{"compound": "LiBaNpO5", "space_group": "C2/c", "method": "r²SCAN + SOC", "valence-band spin splitting [meV]": 0.00, "linear-in-k valence-band spin-splitting parameter [eV Å]": 0.00, "CB spin splitting [meV]": 0.00, "coefficient α of the linear-in-k spin splitting in the conduction band [eV Å]": 0.00}
{"compound": "Ba4PdO6", "space_group": "R-3c", "method": "r²SCAN + SOC", "valence-band spin splitting [meV]": 0.00, "linear-in-k valence-band spin-splitting parameter [eV Å]": 0.00, "CB spin splitting [meV]": 0.00, "coefficient α of the linear-in-k spin splitting in the conduction band [eV Å]": 0.00}
{"compound": "BiAlF6", "space_group": "R-3", "method": "r²SCAN + SOC", "valence-band spin splitting [meV]": 0.00, "linear-in-k valence-band spin-splitting parameter [eV Å]": 0.00, "CB spin splitting [meV]": 0.00, "coefficient α of the linear-in-k spin splitting in the conduction band [eV Å]": 0.00}
{"compound": "C15H17N5O2", "space_group": "P-1", "method": "r²SCAN + SOC", "valence-band spin splitting [meV]": 0.00, "linear-in-k valence-band spin-splitting parameter [eV Å]": 0.00, "CB spin splitting [meV]": 0.00, "coefficient α of the linear-in-k spin splitting in the conduction band [eV Å]": 0.00}
{"compound": "KBeSbSe3", "space_group": "P21/m", "method": "r²SCAN + SOC", "valence-band spin splitting [meV]": 0.00, "linear-in-k valence-band spin-splitting parameter [eV Å]": 0.00, "CB spin splitting [meV]": 0.00, "coefficient α of the linear-in-k spin splitting in the conduction band [eV Å]": 0.00}
{"compound": "KCaYBr6", "space_group": "P-31c", "method": "r²SCAN + SOC", "valence-band spin splitting [meV]": 0.00, "linear-in-k valence-band spin-splitting parameter [eV Å]": 0.00, "CB spin splitting [meV]": 0.00, "coefficient α of the linear-in-k spin splitting in the conduction band [eV Å]": 0.00}
{"compound": "PbCd2Br6", "space_group": "C2/m", "method": "r²SCAN + SOC", "valence-band spin splitting [meV]": 0.00, "linear-in-k valence-band spin-splitting parameter [eV Å]": 0.00, "CB spin splitting [meV]": 0.00, "coefficient α of the linear-in-k spin splitting in the conduction band [eV Å]": 0.00}
{"compound": "KZn4As2P", "space_group": "P4/mmm", "method": "r²SCAN + SOC", "valence-band spin splitting [meV]": 0.00, "linear-in-k valence-band spin-splitting parameter [eV Å]": 0.00, "CB spin splitting [meV]": 0.00, "coefficient α of the linear-in-k spin splitting in the conduction band [eV Å]": 0.00}
{"compound": "CuZnGaSe3", "space_group": "Cm", "method": "r²SCAN + SOC", "valence-band spin splitting [meV]": 1, "linear-in-k valence-band spin-splitting parameter [eV Å]": 0.09, "CB spin splitting [meV]": 0.00, "coefficient α of the linear-in-k spin splitting in the conduction band [eV Å]": 0.16}
{"compound": "C14H21NO3Si", "space_group": "P-1", "method": "r²SCAN + SOC", "valence-band spin splitting [meV]": 0.00, "linear-in-k valence-band spin-splitting parameter [eV Å]": 0.00, "CB spin splitting [meV]": 0.00, "coefficient α of the linear-in-k spin splitting in the conduction band [eV Å]": 0.00}
{"compound": "C16H17NO6", "space_group": "P-1", "method": "r²SCAN + SOC", "valence-band spin splitting [meV]": 0.00, "linear-in-k valence-band spin-splitting parameter [eV Å]": 0.00, "CB spin splitting [meV]": 0.00, "coefficient α of the linear-in-k spin splitting in the conduction band [eV Å]": 0.00}
{"compound": "Ga(SH)S", "space_group": "Pna21", "method": "r²SCAN + SOC", "valence-band spin splitting [meV]": 0.00, "CB spin splitting [meV]": 0.00}
{"compound": "Li2Sr6Cr2ON8", "space_group": "P-1", "method": "r²SCAN + SOC", "valence-band spin splitting [meV]": 0.00, "linear-in-k valence-band spin-splitting parameter [eV Å]": 0.00, "CB spin splitting [meV]": 0.00, "coefficient α of the linear-in-k spin splitting in the conduction band [eV Å]": 0.00}
{"compound": "CaHg(CO3)2", "space_group": "R-3", "method": "r²SCAN + SOC", "valence-band spin splitting [meV]": 0.00, "linear-in-k valence-band spin-splitting parameter [eV Å]": 0.00, "CB spin splitting [meV]": 0.00, "coefficient α of the linear-in-k spin splitting in the conduction band [eV Å]": 0.00}
{"compound": "Bi3ScS6", "space_group": "R-3", "method": "r²SCAN + SOC", "valence-band spin splitting [meV]": 0.00, "linear-in-k valence-band spin-splitting parameter [eV Å]": 0.00, "CB spin splitting [meV]": 0.00, "coefficient α of the linear-in-k spin splitting in the conduction band [eV Å]": 0.00}
{"compound": "C6H8N2OS", "space_group": "P21/c", "method": "r²SCAN + SOC", "valence-band spin splitting [meV]": 0.00, "linear-in-k valence-band spin-splitting parameter [eV Å]": 0.00, "CB spin splitting [meV]": 0.00, "coefficient α of the linear-in-k spin splitting in the conduction band [eV Å]": 0.00}
{"compound": "LiCaPO4", "space_group": "P31c", "method": "r²SCAN + SOC", "valence-band spin splitting [meV]": 0.00, "CB spin splitting [meV]": 0.00}
{"compound": "K2Li2TeSe", "space_group": "P4mm", "method": "r²SCAN + SOC", "valence-band spin splitting [meV]": 0.00, "CB spin splitting [meV]": 0.00}
{"compound": "CsSO3Cl", "space_group": "P21/c", "method": "r²SCAN + SOC", "valence-band spin splitting [meV]": 0.00, "linear-in-k valence-band spin-splitting parameter [eV Å]": 0.00, "CB spin splitting [meV]": 0.00, "coefficient α of the linear-in-k spin splitting in the conduction band [eV Å]": 0.00}
{"compound": "Li2CuTaS4", "space_group": "Pmn21", "method": "r²SCAN + SOC", "valence-band spin splitting [meV]": 47, "linear-in-k valence-band spin-splitting parameter [eV Å]": 0.22, "CB spin splitting [meV]": 6, "coefficient α of the linear-in-k spin splitting in the conduction band [eV Å]": 0.16}
{"compound": "Na2CdGe2S6", "space_group": "Cc", "method": "r²SCAN + SOC", "valence-band spin splitting [meV]": 0.00, "CB spin splitting [meV]": 0.00}
{"compound": "C6H16N6NiS2", "space_group": "P-1", "method": "r²SCAN + SOC", "valence-band spin splitting [meV]": 0.00, "linear-in-k valence-band spin-splitting parameter [eV Å]": 0.00, "CB spin splitting [meV]": 0.00, "coefficient α of the linear-in-k spin splitting in the conduction band [eV Å]": 0.00}
{"compound": "SnIrS", "space_group": "P21/c", "method": "r²SCAN + SOC", "valence-band spin splitting [meV]": 0.00, "linear-in-k valence-band spin-splitting parameter [eV Å]": 0.00, "CB spin splitting [meV]": 0.00, "coefficient α of the linear-in-k spin splitting in the conduction band [eV Å]": 0.00}
{"compound": "C11H20N2O2", "space_group": "Pc", "method": "r²SCAN + SOC", "valence-band spin splitting [meV]": 0.00, "CB spin splitting [meV]": 0.00}